Within MACE-MPA-0+D3(BJ) (machine-learned potential), Rb2LiFeF6 (space group P-3m1, no. 164) is found to have a shear modulus (Hill average) of 11.44 GPa, a Young's modulus (Hill average) of 29.68 GPa, an elastic constant C11 of 46.76 GPa, an elastic constant C12 of 15.88 GPa, an elastic constant C13 of 3.52 GPa and an elastic constant C33 of 83.12 GPa.
Within PET-OMAD-S (machine-learned potential), NbV2Si6 (space group C222, no. 21) is found to have a shear modulus (Hill average) of 128.4 GPa and a Young's modulus (Hill average) of 308.1 GPa.
In4Al3GaP8 (space group P3m1, no. 156) was studied in MACE-MPA-0 (machine-learned potential), where its shear modulus (Hill average) equals 36.20 GPa, its Young's modulus (Hill average) equals 94.11 GPa, its elastic constant C11 equals 131.5 GPa, its elastic constant C12 equals 63.58 GPa, its elastic constant C13 equals 43.66 GPa and its elastic constant C33 equals 140.6 GPa.
Within PBE, zincblende GaP is found to have a shear modulus (Hill average) of 52.01 GPa, a Young's modulus (Hill average) of 127.6 GPa, an elastic constant C11 of 128.0 GPa, an elastic constant C12 of 52.80 GPa, an elastic constant C44 of 64.63 GPa and a Poisson's ratio (Hill average) of 0.227. When GaP (F-43m) is measured, the shear modulus is 56 GPa (polycrystal, 298 K), the Young's modulus is 142.9 GPa (zincblende, isotropic polycrystal average), the C11 is 140.5 GPa (298 K), the C12 is 62.03 GPa, the C44 is 70.47 GPa (single crystal, 300 K) and the Poisson's ratio is 0.31 (single crystal).